orthorhombic sodium copper platinum oxide NaCuPt2O6 (space group Cmmm); r2SCAN+U; volume per atom 11 Å^3/atom
tetragonal magnesium indium hydride Mg2InH2 (space group I4/mmm); PBEsol; volume per atom 14 Å^3/atom